Computed values

r2SCAN+U run on Cu2V6O15 (space group P-1) finished: number of electrons in occupied 3d states per Cu atom = 9.5, barycentre of the filled part of the Cu 3d band referenced to the Fermi energy = -1.42 eV, number of electrons in occupied 3d states per V atom = 2.9, barycentre of the filled part of the V 3d band referenced to the Fermi energy = -4.87 eV, number of electrons in occupied 2p states per O atom = 4.8, barycentre of the filled part of the O 2p band referenced to the Fermi energy = -4.79 eV